ωB97M-V//r²SCAN+rVV10 gives Si(OEt)4 adsorbed on Si(100)-(2×1), with one F on each dimer atom (coverage 0.85 per nm², reacted: split into SiC6H15O3F (with F from the surface, unbound) and C2H5O (on Si), 1 Si-O bond opened) (remark: not checked against measurements; other products may be lower) a reactive adsorption energy from the gas (negative if exothermic) of -1.16 eV.
vdW-DF2 predicts that EtSH adsorbed on bare NiSi(010), in the setting Pnma, whose b is the shortest axis (coverage 0.89 per nm², reacted: split into C2H5S (on Si) and H (on Si), 1 S-H bond opened) (remark: not checked against measurements; the thin slab distorts; the surface is metastable, as it has a lower form; other products may be lower) has a reactive adsorption energy from the gas (negative if exothermic) of -1.61 eV.
rev-vdW-DF2//r²SCAN+rVV10 gives TaCl5 adsorbed on amorphous InGaZnO4 with 6.9 OH per nm² (coverage 0.86 per nm², reacted: split into TaCl4 (on In and O) and Cl (on Ga), 1 Ta-Cl bond opened) (remark: not checked against measurements; one small patch, and a learned potential made the glass; the surface is metastable, as it has a lower form; other products may be lower) a reactive adsorption energy from the gas (negative if exothermic) of -2.77 eV.
vdW-DF2 predicts that Hf(NMe2)4 adsorbed on Mo(110), with half a layer of O in threefold hollows (2×1) (coverage 0.89 per nm², reacted: split into HfC6H18N3 (on Mo and O) and C2H6N (on Mo), 1 Hf-N bond opened) (remark: not checked against measurements; other products may be lower) has a reactive adsorption energy from the gas (negative if exothermic) of -2.51 eV.